DFT results

[RPBE] CuAl2 [I4/mcm], Ag on Cu's site (remark: not checked against measurements): defect formation energy relative to the lowest-energy Ag site at the Cu-rich limit where a native defect becomes spontaneous = 0.72 eV, defect formation energy relative to the lowest-energy Ag site at the Al-rich limit where a native defect becomes spontaneous = 0.00 eV, formation energy relative to the most stable Ag site, at the midpoint of the chemical potential range = 0.15 eV